Computed values

With DFT (PBEsol), we obtain for K2Cr3Te6 (C2/m) a phonon-limited electrical resistivity at 300 K in the lowest-resistivity direction of 48.09 μΩ-cm.
With DFT (PBEsol), we obtain for Sc5GeSe5 (C2/m) a phonon-limited electrical resistivity at 300 K in the lowest-resistivity direction of 23.91 μΩ-cm, a ratio of the resistivity along the least conductive direction to that along the most conductive of 1.27, an electron-phonon resistivity at 77 K in the Ziman approximation of 3.25 μΩ-cm, a relative temperature coefficient of the electron-phonon resistivity, d(ln ρ)/dT, at 300 K of 0.380 % per K, a Drude scattering time τ at 300 K of 21.6 fs and a Drude plasma frequency ωp from PBEsol of 2.91 eV.
With r2SCAN meta-GGA, we obtain for Ti2NbSi2 (No. 127) a phonon-limited electrical resistivity at 300 K in the lowest-resistivity direction of 15.38 μΩ-cm.
With DFT (PBEsol), we obtain for Mn5Co6Ga (No. 164) a phonon-limited electrical resistivity at 300 K in the lowest-resistivity direction of 85.98 μΩ-cm, an unsigned mean current spin polarisation with phonon scattering alone of 0.00 % and a phonon-limited current spin polarization P, maximized over direction of 0.00 %.
With DFT (PBEsol), we obtain for Sc3PbS (No. 63) a phonon-limited electrical resistivity at 300 K in the lowest-resistivity direction of 37.53 μΩ-cm, a ratio of the resistivity along the least conductive direction to that along the most conductive of 3.23, an electron-phonon resistivity at 77 K in the Ziman approximation of 12.16 μΩ-cm, a relative temperature coefficient of the electron-phonon resistivity, d(ln ρ)/dT, at 300 K of 0.358 % per K, a Drude scattering time τ at 300 K of 9.4 fs and a Drude plasma frequency ωp from PBEsol of 2.78 eV.
Calculations on La3ZnO (No. 74) with r2SCAN meta-GGA yield a phonon-limited electrical resistivity at 300 K in the lowest-resistivity direction of 87.25 μΩ-cm.
Calculations on RbLa2Mn2O7 (I4/mmm) with DFT (PBEsol) yield a phonon-limited electrical resistivity at 300 K in the lowest-resistivity direction of 150.33 μΩ-cm, an average phonon-limited current spin polarization of 100 %, an unsigned mean current spin polarisation with phonon scattering alone of 100 % and a phonon-limited current spin polarization P, maximized over direction of 100 %.
With r2SCAN meta-GGA, we obtain for Tb2Rh4In3 (Cmce) a phonon-limited electrical resistivity at 300 K in the lowest-resistivity direction of 58.52 μΩ-cm.
Calculations on SrCa2Ga2Si2 (No. 71) with r2SCAN meta-GGA yield a phonon-limited electrical resistivity at 300 K in the lowest-resistivity direction of 27.35 μΩ-cm.
With r2SCAN meta-GGA, we obtain for Y3C (No. 12) (spin-orbit: if heavy) a phonon-limited electrical resistivity at 300 K in the lowest-resistivity direction of 120.93 μΩ-cm, a ratio of the resistivity along the least conductive direction to that along the most conductive of 2.01, a r2SCAN Ziman electron-phonon resistivity at 77 K, SOC-corrected where applicable of 20.32 μΩ-cm, a temperature coefficient of the phonon-limited resistivity at 300 K (r2SCAN, with any spin-orbit correction) of 0.388 % per K, a r2SCAN Drude scattering time τ of electrons at 300 K, including any SOC correction of 6.2 fs and an ωp (r2SCAN + SOC correction, if any) of 2.26 eV.
With r2SCAN meta-GGA, we obtain for CeMg2Si2-type BaPd2As2 a phonon-limited electrical resistivity at 300 K in the lowest-resistivity direction of 22.60 μΩ-cm.
With r2SCAN meta-GGA, we obtain for Ti5Al2C3 MAX phase a phonon-limited electrical resistivity at 300 K in the lowest-resistivity direction of 11.12 μΩ-cm.